Simulation summary

[HSEsol] Ti2Al3 (space group P4/m), (110) surface, 17.7 Å film: work function = 3.75 eV